[r2SCAN+rVV10] Ba2CeBr8 [C2/m]: computed smallest direct band-gap energy Eg,dir = 1.04 eV
[r2SCAN+rVV10] C18H18O [P2_1]: computed smallest direct band-gap energy Eg,dir = 2.78 eV
[HSE06] Th(C2O4)2·2H2O [C2/c]: computed smallest direct band-gap energy Eg,dir = 5.21 eV, computed SOC-corrected band gap = 5.16 eV, computed minimum direct band gap with spin-orbit coupling = 5.19 eV
[r2SCAN] CaHfTi2O7 [P-1]: computed smallest direct band-gap energy Eg,dir = 3.43 eV, computed SOC-corrected band gap = 3.39 eV
[HSE06] Ra2MoF8 [C2/m]: computed smallest direct band-gap energy Eg,dir = 2.31 eV
[HSE06] sulfur (S) [P2_12_12_1]: computed smallest direct band-gap energy Eg,dir = 2.59 eV, computed SOC-corrected band gap = 2.54 eV; vs experimental value: S (Fddd): band gap 2.6 eV (300 K)
[HSE06] Tl3Y3PaS8 [R-3m]: computed smallest direct band-gap energy Eg,dir = 1.95 eV
[HSE06] LiCaRhF6 [P-31c]: computed smallest direct band-gap energy Eg,dir = 4.74 eV, computed SOC-corrected band gap = 4.63 eV, computed minimum direct band gap with spin-orbit coupling = 4.65 eV